First-principles data

Formula  Symmetry  System  Theory  Remark  Result  measured
tungsten(VI) oxytetrabromide  I4, #79  -  r2SCAN+rVV10  -  cell length a 9.048 Å; c-axis length 3.839 Å; ρ 5.489 g/cm3; average nearest-neighbor distance 2.232 Å; minimum distance from Br to its nearest neighbors 2.460 Å; longest Br–X distance (X = first-shell neighbor) 2.460 Å  a = 8.96, c = 3.93 Å
SnSc2Sb  Cmcm, #63  -  MACE-MPA-0 (machine-learned potential)  -  E_f -0.77 eV atom⁻¹  -
FeAlGe  I4mm  -  TPSS  doubtful: it includes the strain energy of another functional's geometry  relative energy vs. the P4/nmm polymorph 39.73 meV atom⁻¹  -
antimonyl chloride  P4/nmm, #129  -  DFT-HSE06  -  calculated band gap 2.68 eV  -
CS2  Cmce  at 3 GPa  HISS  -  calculated direct band gap 3.510 eV; harmonic mean of the directional hole effective masses 0.749 m_e  -
Bi2Hg4LiCs  P3m1, #156  on the lattice of CsNa4LiBi2  HSEsol  -  calculated band gap 0.00 eV  -
SnTe3  P4/nmm  -  DFT-r2SCAN  -  D(E) averaged from about 0.2 eV below to about 0.2 eV above E_F 0.433 states/eV per atom; VRH shear modulus G 12.16 GPa; VRH Young's modulus 33.45 GPa; elastic constant C11 74.68 GPa; elastic constant C12 51.76 GPa; elastic constant C13 33.57 GPa  -
LaH2Br  R-3m, #166  -  rev-vdW-DF2  -  elastic constant C33 37.59 GPa; elastic constant C44 9.38 GPa; Poisson's ratio (Hill) 0.247  -
NiCoP  P4/nmm, #129  +1.5% biaxial strain in the (100) plane  OFR2  -  strain energy E_s 4.803 meV atom⁻¹; half-trace of the in-plane stress tensor (compression negative) 5.146 GPa  -
InPdAu2  I4/mmm, #139  -  DFT-PBEsol  -  bulk modulus 152 GPa  -
Sn4HfS8Se2  C2/m, #12  -  rev-vdW-DF2  -  cell volume per atom 23.7 Å³ per atom  -
K2BaIrO5  Immm  +1% biaxial strain in the (001) plane  DFT-r2SCAN  -  out-of-plane strain ε_⊥ for the (001) orientation -0.500 %  -
RuNbLiGe  F-43m, #216  -  r2SCANh  -  calculated band gap 1.07 eV  -
YScO3  Pnma  +0.5% uniaxial strain along [100]  DFT-r2SCAN  -  cell length a 5.752 Å; b 7.910 Å; c-axis length 5.422 Å; ρ 4.896 g/cm3; average nearest-neighbor distance 2.122 Å; minimum distance from Sc to its nearest neighbors 2.087 Å  unstrained YScO3 (perovskite, Pnma): density 4.931 g/cm³ (from unit-cell volume)
Tl5AlAu6Ba2  Pm, #6  -  AM05  -  D(E) averaged from about 0.4 eV below to about 0.4 eV above E_F 0.383 states/eV per atom  -
Tl3SeO4F  I4/mcm, #140  -  DFT-HSE06  -  cell volume per atom 19.7 Å³ per atom  -
Al6OsReU4  P-3m1, #164  +3% uniaxial strain along [0001]  DFT-r2SCAN  -  D(E) averaged from about 0.4 eV below to about 0.4 eV above E_F 0.866 states/eV per atom; degree of spin polarisation around E_F 59.90 %; largest atomic spin magnetic moment 2.386 Bohr magnetons  -
Hg3CdS2TeSe  Imm2, #44  Imm2 order with 100% unlike pairs  PET-OMAD-S (machine-learned potential)  -  bulk modulus 51 GPa  -
Ir2NpSi2  P4/nmm, #129  +2.25% uniaxial strain along [001], other dimensions held  vdW-DF-cx  not the ground state  magnetization M 0.69 μB/atom  -
BiSnCoSb  Pm, #6  -  DFT-r2SCAN  -  magnetization M 0.46 μB/atom  -
CaLaFe4Pb4  P4/mmm  -  DFT-r2SCAN  -  cell volume per atom 23.3 Å³ per atom  -
AuRuTi4  P4/mmm, #123  +2.4% uniaxial strain along [001]  DFT-r2SCAN  doubtful  strain energy E_s 3.147 meV atom⁻¹  -
Ta7Ni  I4/mmm  at 4.5 GPa  optB88-vdW  -  calculated band gap 0.00 eV  -
AlNiIrCo  Pmmm, #47  -  DFT-PBEsol  -  ρ 11.67 g/cm3; average nearest-neighbor distance 2.559 Å; cell length a 3.583 Å; b 3.654 Å; c-axis length 3.661 Å; ⟨d_NN⟩ (Co site, 14-fold coordination) 2.714 Å  -